Computed values

| compound | symmetry | theory | remark | enthalpy of mixing ΔH_mix from the C2/m end members Pd₂CuZn and Pd₂AgZn [meV/atom] |
|---|---|---|---|---|
| Pd6Cu2AgZn3 | P-1 | r2SCAN+SOC | doubtful: it includes the strain energy of another functional's geometry | 5.981 |